First-principles data

formula; symmetry; case; functional; remark; result; expt.
Hf₂C; Fd-3m; without spin polarization; r²SCAN; -; "density ρ 12.41 g cm⁻³; cohesive energy per atom 7.55 eV atom⁻¹; density of states at the Fermi level 0.309 per eV per atom"; -
PaNi₄Pt; F-43m; -; r²SCAN; -; "G-modulus 80 GPa; elastic modulus 212 GPa"; -
Co₃Pt₇; P4/mmm; -; r²SCAN+rVV10; -; formation energy from the elements -0.13 eV atom⁻¹; -
Hf₃Co₈Ga (01-12); R3m; -; r²SCAN; -; γ_surf 2.40 J/m^2; -
Cu₂WO₄; P-1; -; derived from HSE06, and from the study of doping limits (r²SCAN, against HSE06's band edges); -; Fermi energy range ΔEF between the two doping limits 1.22 eV; -
Bi₃FeNb₁₂O₃₆; P1; -; r²SCAN; the magnetic order is undecided; total magnetic moment per atom 0.10 μB per atom; -
NdTe₂Se (010); Cmcm; -; r²SCAN+rVV10; -; E_vac − EF 4.89 eV; -
PbMg₂₄Zn₄Ni₃O₃₂ (101); I4/mmm; -; r²SCAN+U; -; γ_surf 1.25 J/m^2; -
YRh4Ge6; I-42m; interstitial N; r²SCAN; -; "binding energy for single-N insertion -1.15 eV; relaxation volume Ω_rel of an interstitial nitrogen atom 6.5 Å^3; Δμ_tot of the cell upon incorporation of a single N atom 0.00 μB"; -
ScAl₂CON; P6₃mc; -; r²SCAN; -; formation energy from the elements -1.82 eV atom⁻¹; -
Ba₄Ir₃O₁₀; Cmce; -; r²SCAN; the magnetic order is undecided; "maximum local moment m_max 0.21 μB; net magnetization 0.05 T; absolute value of the spin polarization at EF 97 %; lowest energy among non-FM spin configurations, referenced to FM 0.0 meV per magnetic atom"; -
Hf₈N₇H; Fm-3m; -; r²SCAN; -; total magnetic moment per atom 0.00 μB per atom; -
ε-NbN; P63/mmc; -; r²SCAN; -; formation energy from the elements -1.16 eV atom⁻¹; NbN (phase not stated): formation enthalpy = -59 kcal/mol (298 K)
Sr4Ca11MgO16; I4/mmm; (103) surface; r²SCAN; -; γ_surf 0.92 J/m^2; -
AgAsS; Pnma; -; r²SCAN+rVV10; -; computed bandgap 0.10 eV; -
La5RuPb2; Pbam; -; r²SCAN+rVV10; -; "G-modulus 24 GPa; elastic modulus 61 GPa"; -
HgGa₄Sb₄Te; R3m; -; HSE06+D3; -; "computed direct band gap 0.79 eV; computed band gap in the presence of spin-orbit coupling 0.52 eV; density ρ 6.33 g cm⁻³; signed distance to the hull of all other phases (positive above) 10 meV/atom"; -
NaIn₂PSe₂ (100); I-4m2; -; r²SCAN+rVV10; -; γ_surf 0.63 J/m^2; -
Cd3ZnS4; P-43m; neutral Zn vacancy; r²SCAN; -; change in total cell magnetization due to one vacancy 0.00 μB; -
Cs₂NaRhF₆; Fm-3m; -; r²SCAN+rVV10; -; volume 16.2 Å³/atom; -
In₂Ti₂O₇ (110); C2/m; -; r²SCAN+rVV10; about 0.6 eV less on a face of like energy; "χ (semilocal DFT) 4.00 eV; E_vac − E_VBM (semilocal DFT) 7.81 eV"; -
CaAg₁₀Al₂; C2/m; slab: large; RPBE; -; "Ead of O using RPBE -0.311 eV; OOH adsorption energy (RPBE) 2.42 eV; O adsorption energy minus OOH adsorption energy (RPBE) -2.73 eV"; -
BaAu₃In₃ (121); Pmmn; -; r²SCAN; on (121), N next to Ba and In, H to Au and Ba; final-state energy for NH₃ dissociation onto adjacent sites (r2SCAN) 0.30 eV; -
CaMo₂O₇; P2₁; Nb atom occupying a Mo lattice site (Nb_{Mo}); r²SCAN, against HSE06's band edges; -; "defect acceptor level above the valence band edge 2.55 eV; deepest defect level measured from the nearest band edge 2.55 eV"; -